Calculated properties

According to PBEsol, W4Nb3 (space group I4/mmm) has a lowest optical phonon at the zone centre (negative if imaginary) of 68.19 cm⁻¹.

At the HSE06 level, WMoRh2 (space group P4/mmm) shows a lowest optical phonon at the zone centre (negative if imaginary) of 128.4 cm⁻¹.

At the r2SCAN+D3(BJ) level, KNaCdTe₂ (space group I4̄m2, tetragonal) shows a lowest optical phonon at the zone centre (negative if imaginary) of 56.44 cm⁻¹, a mean electronic relative permittivity of 5.574 and a long-wavelength refractive index (mean over directions) of 2.361.

At the r2SCAN+D3(BJ) level, Mo3S5Se (space group P3m1) shows a lowest optical phonon at the zone centre (negative if imaginary) of 26.07 cm⁻¹.